{"compound": "Nb4ZnAlC2", "space_group": "P-6m2", "system": "neutral Zn_C, supercell size: 32 atoms", "method": "PBEsol", "DOS within ~0.4 eV of EF [states/eV per atom]": 0.461}